HfRuAl2 (F-43m) by DFT-PBEsol (remark: doubtful: the gap is so narrow that the bands may be crossed or inverted) -> calculated band gap 0.1 eV
H4PbNCl3 (R3), at 4 GPa by DFT-r2SCAN -> lowest optical phonon at the zone centre (negative if imaginary) 62.31 cm⁻¹, mean electronic relative permittivity 3.547, long-wavelength refractive index (mean over directions) 1.883, birefringence (extraordinary less ordinary index) 0.093
CsK2OI (P4/mmm) by DFT-HSE06 -> density 3.420 g/cm³, mean distance to the nearest neighbour 2.976 Å, lattice constant a 5.414 Å, lattice constant c 5.863 Å, mean distance from the Cs site to its 2 nearest neighbours 2.932 Å
GaPd3Ca2 (R-3m) by DFT-r2SCAN -> volume 19 Å³/atom
Cu3Ti2Mg (P4/mmm), on the lattice of MgTi2Pd3 by EAM (force field) (remark: doubtful: it relaxed to a cell whose proportions differ from the given one's by over 8%; without LO-TO splitting) -> highest zone-center phonon frequency 246 cm-1
Ba4Se2STe (Pmmm) by DFT-PBEsol -> mean electronic relative permittivity 5.619, long-wavelength refractive index (mean over directions) 2.370
Si2C3 (I-4m2) by MEAM (force field) -> volume 9 Å³/atom
Mg3GeTe4 (I-42m) by DFT-PBEsol -> static dielectric constant 11